{"formula": "Zr3Fe4Si4", "sg": "Immm", "case": "no spin", "xc": "DFT-r2SCAN", "formation energy [eV/atom]": -0.5}
{"formula": "bismuth(III) sulfide", "sg": "Pnma", "case": "iron in an interstitial position", "xc": "the study of a defect (r2SCAN+rVV10, against HSE06's band edges)", "defect's formation energy in mid-gap, under the growth that favours it [eV]": -0.12, "interstitial's formation energy in mid-gap, from its element [eV]": -0.43}
{"formula": "W2ScAuO8(012) surface", "sg": "P2/c", "xc": "DFT-r2SCAN", "surface energy [J/m2]": 0.3}
{"formula": "ordered Mg0.75Hg0.25Te", "sg": "I-42m", "xc": "r2SCAN+rVV10", "shear modulus [GPa]": 13, "Young's modulus [GPa]": 35}